First-principles data

We ran r²SCAN on Pd6B (space group No. 70) and found that its average Bader volume per Pd atom is 15.5 Å³ and its average Bader volume per B atom is 5.3 Å³.
When La2Ru2Zn3 (space group No. 12) is calculated with r²SCAN, the average Bader volume per La atom is 22.7 Å³, the average Bader volume per Ru atom is 22.0 Å³ and the average Bader volume per Zn atom is 17.1 Å³.
We ran r2SCAN+rVV10 on Cs12O3Cl5 (space group P-62m) and found that its average Bader volume per Cs atom is 40.7 Å³, its average Bader volume per O atom is 20.4 Å³ and its average Bader volume per Cl atom is 37.7 Å³.
We ran r²SCAN on FrAsP2O8 (space group No. 147) and found that its average Bader volume per Fr atom is 41.8 Å³, its average Bader volume per As atom is 5.5 Å³, its average Bader volume per P atom is 2.9 Å³ and its average Bader volume per O atom is 15.1 Å³.
We ran r²SCAN on Hf2IrPd (space group No. 225) and found that its average Bader volume per Hf atom is 13.2 Å³, its average Bader volume per Ir atom is 24.9 Å³ and its average Bader volume per Pd atom is 19.6 Å³.
We ran r2SCAN+U on FeSb4O12 (space group P1) and found that its average Bader volume per Fe atom is 7.8 Å³, its average Bader volume per Sb atom is 9.0 Å³ and its average Bader volume per O atom is 13.5 Å³.
We ran r²SCAN on AgZn2Ga8 (space group No. 2) and found that its average Bader volume per Ag atom is 18.8 Å³, its average Bader volume per Zn atom is 15.4 Å³ and its average Bader volume per Ga atom is 18.0 Å³.
When LaCu3Ni4O12 (space group No. 204) is calculated with r2SCAN+U, the average Bader volume per La atom is 15.3 Å³, the average Bader volume per Cu atom is 8.7 Å³, the average Bader volume per Ni atom is 7.3 Å³ and the average Bader volume per O atom is 10.0 Å³.
We ran r²SCAN on Ti3GaB4 (space group No. 47) and found that its average Bader volume per Ti atom is 9.1 Å³, its average Bader volume per Ga atom is 16.7 Å³ and its average Bader volume per B atom is 9.3 Å³.
When Pd4Cu5As (space group No. 12) is calculated with r²SCAN, the average Bader volume per Pd atom is 15.5 Å³, the average Bader volume per Cu atom is 11.4 Å³ and the average Bader volume per As atom is 14.5 Å³.
We ran r2SCAN+U+rVV10 on BaFe2I8 (space group C2/m) and found that its average Bader volume per Ba atom is 30.7 Å³, its average Bader volume per Fe atom is 14.1 Å³ and its average Bader volume per I atom is 51.6 Å³.
When Ca2BiPdO6 (space group No. 14) is calculated with r²SCAN, the average Bader volume per Ca atom is 11.7 Å³, the average Bader volume per Bi atom is 13.7 Å³, the average Bader volume per Pd atom is 11.4 Å³ and the average Bader volume per O atom is 13.2 Å³.
When Ag3MoCl7 (space group No. 8) is calculated with r2SCAN+U+rVV10, the average Bader volume per Ag atom is 21.0 Å³, the average Bader volume per Mo atom is 12.8 Å³ and the average Bader volume per Cl atom is 27.5 Å³.
We ran r²SCAN on La3Sc5 (space group No. 65) and found that its average Bader volume per La atom is 33.1 Å³ and its average Bader volume per Sc atom is 26.5 Å³.
When La2PtCu (space group No. 26) is calculated with r²SCAN, the average Bader volume per La atom is 24.1 Å³, the average Bader volume per Pt atom is 29.7 Å³ and the average Bader volume per Cu atom is 22.6 Å³.
When Cm2SiAt2 (space group No. 164) is calculated with r2SCAN+rVV10, the ⟨V_Bader⟩(Cm) is 22.6 Å³, the average Bader volume per Si atom is 32.4 Å³ and the average Bader volume per At atom is 48.8 Å³.
When Hf3Mn8Al (space group Cm) is calculated with r²SCAN, the average Bader volume per Hf atom is 15.5 Å³, the average Bader volume per Mn atom is 15.4 Å³ and the average Bader volume per Al atom is 14.9 Å³.
When AgAuTe (space group No. 216) is calculated with r²SCAN, the average Bader volume per Ag atom is 20.1 Å³, the average Bader volume per Au atom is 21.8 Å³ and the average Bader volume per Te atom is 29.7 Å³.
We ran r2SCAN+U+rVV10 on K3Cr2Cl9 (space group P63/m) and found that its average Bader volume per K atom is 21.6 Å³, its average Bader volume per Cr atom is 9.0 Å³ and its average Bader volume per Cl atom is 29.3 Å³.
When Zn2Sc2O5 (space group R3m) is calculated with r²SCAN, the average Bader volume per Zn atom is 10.7 Å³, the average Bader volume per Sc atom is 8.8 Å³ and the average Bader volume per O atom is 14.2 Å³.
When Na2BiNpSe4 (space group P2/m) is calculated with r2SCAN+rVV10, the average Bader volume per Na atom is 9.7 Å³, the average Bader volume per Bi atom is 23.4 Å³, the average Bader volume per Np atom is 22.1 Å³ and the average Bader volume per Se atom is 36.9 Å³.
When CaInSn2 (space group No. 123) is calculated with r²SCAN, the average Bader volume per Ca atom is 14.4 Å³, the average Bader volume per In atom is 27.5 Å³ and the average Bader volume per Sn atom is 31.7 Å³.
When Mg2Ru5SiB2 (space group No. 127) is calculated with r²SCAN, the average Bader volume per Mg atom is 5.1 Å³, the average Bader volume per Ru atom is 17.5 Å³, the average Bader volume per Si atom is 10.9 Å³ and the average Bader volume per B atom is 7.9 Å³.
When Ag2PuO4 (space group No. 65) is calculated with r2SCAN+U, the average Bader volume per Ag atom is 26.2 Å³, the average Bader volume per Pu atom is 14.6 Å³ and the average Bader volume per O atom is 15.0 Å³.
When K2CePa2Se6 (space group No. 12) is calculated with r2SCAN+rVV10, the average Bader volume per K atom is 22.3 Å³, the average Bader volume per Ce atom is 21.6 Å³, the average Bader volume per Pa atom is 22.3 Å³ and the average Bader volume per Se atom is 40.2 Å³.
We ran r²SCAN on MnPt12Ga3 (space group No. 123) and found that its average Bader volume per Mn atom is 9.5 Å³, its average Bader volume per Pt atom is 16.6 Å³ and its average Bader volume per Ga atom is 10.2 Å³.
We ran r2SCAN+U on Ba3Mn2TiO9 (space group No. 194) and found that its average Bader volume per Ba atom is 20.7 Å³, its average Bader volume per Mn atom is 6.7 Å³, its average Bader volume per Ti atom is 6.9 Å³ and its average Bader volume per O atom is 12.0 Å³.
We ran r²SCAN on LaCoSi3 (space group No. 107) and found that its average Bader volume per La atom is 19.6 Å³, its average Bader volume per Co atom is 14.7 Å³ and its average Bader volume per Si atom is 16.5 Å³.
When Sb4O6I (space group No. 12) is calculated with r2SCAN+rVV10, the average Bader volume per Sb atom is 19.1 Å³, the average Bader volume per O atom is 13.7 Å³ and the average Bader volume per I atom is 43.1 Å³.
When Y4C2Se (space group No. 166) is calculated with r2SCAN+rVV10, the average Bader volume per Y atom is 19.8 Å³, the average Bader volume per C atom is 21.8 Å³ and the average Bader volume per Se atom is 28.6 Å³.
When Ba5In5Sn (space group No. 187) is calculated with r²SCAN, the average Bader volume per Ba atom is 32.6 Å³, the average Bader volume per In atom is 34.0 Å³ and the average Bader volume per Sn atom is 67.7 Å³.
We ran r²SCAN on Ba2Pt2InSn3 (space group No. 8) and found that its average Bader volume per Ba atom is 28.3 Å³, its average Bader volume per Pt atom is 27.1 Å³, its average Bader volume per In atom is 26.3 Å³ and its average Bader volume per Sn atom is 27.5 Å³.